Calculated properties

| formula | case | functional | remark | result |
|---|---|---|---|---|
| amorphous indium-zinc oxide (1:2 In:Zn) | 84 O atoms, sample 5, generated by quenching, no defect introduced | LAK on r2SCAN geometries | such values missed their lab check; a learned potential made the glass | ¹⁷O C_Q magnitude averaged over all sites 2.40 MHz; mean absolute value of C_Q (e²qQ/h) for ¹⁷O at the 9 sites bound to 3 metal centres 3.82 MHz; mean absolute value of C_Q (e²qQ/h) for ¹⁷O at the 73 sites bound to 4 metal centres 2.25 MHz |
| Ga2O3 in the amorphous state | 108 O atoms, sample 7, generated by quenching, no defect introduced | LAK on r2SCAN geometries | such values missed their lab check; a learned potential made the glass | ¹⁷O C_Q magnitude averaged over all sites 4.97 MHz; mean absolute value of C_Q (e²qQ/h) for ¹⁷O at the 99 sites bound to 3 metal centres 5.14 MHz; mean absolute value of C_Q (e²qQ/h) for ¹⁷O at the 7 sites bound to 4 metal centres 2.43 MHz |
| In2O3 in the amorphous state | 108 O atoms, sample 5, generated by quenching, no defect introduced | LAK on r2SCAN geometries | such values missed their lab check; a learned potential made the glass | ¹⁷O C_Q magnitude averaged over all sites 2.71 MHz; mean absolute value of C_Q (e²qQ/h) for ¹⁷O at the 30 sites bound to 3 metal centres 4.17 MHz; mean absolute value of C_Q (e²qQ/h) for ¹⁷O at the 76 sites bound to 4 metal centres 2.15 MHz |
| amorphous indium-gallium oxide (1:2 In:Ga) | 108 O atoms, sample 3, generated by quenching, no defect introduced | r2SCAN with semicore states | such values missed their lab check; a learned potential made the glass | ¹⁷O C_Q magnitude averaged over all sites 4.31 MHz; mean absolute value of C_Q (e²qQ/h) for ¹⁷O at the 78 sites bound to 3 metal centres 5.00 MHz; mean absolute value of C_Q (e²qQ/h) for ¹⁷O at the 30 sites bound to 4 metal centres 2.51 MHz |
| amorphous Ga-Zn oxide (Ga:Zn = 1:5) | defect-free | LAK on r2SCAN geometries | such values missed their lab check; a learned potential made the glass | mean absolute ¹⁷O quadrupolar coupling constant C_Q averaged over 7 quenched samples 2.84 MHz; ¹⁷O ⟨abs(C_Q)⟩ (min over 7 quenched cells) 2.72 MHz; ¹⁷O NMR quadrupolar coupling C_Q (mean absolute value, maximum over 7 melt-quench models) 2.92 MHz; 1σ sample-to-sample spread in the mean absolute ¹⁷O quadrupolar coupling constant C_Q across 7 quenched samples 0.08 MHz; mean size of the quadrupole coupling C_Q of ⁶⁷Zn, mean over 7 quenched samples 22.6 MHz; mean size of the quadrupole coupling C_Q of ⁶⁷Zn, lowest of 7 quenched samples 21.5 MHz |
| amorphous Ga-Zn oxide (Ga:Zn = 5:1) | 102 O atoms, defect-free, quenched sample 7 | r2SCAN with semicore states | such values missed their lab check; a learned potential made the glass | ¹⁷O C_Q magnitude averaged over all sites 5.24 MHz; mean absolute value of C_Q (e²qQ/h) for ¹⁷O at the 92 sites bound to 3 metal centres 5.44 MHz; mean absolute value of C_Q (e²qQ/h) for ¹⁷O at the 9 sites bound to 4 metal centres 3.17 MHz |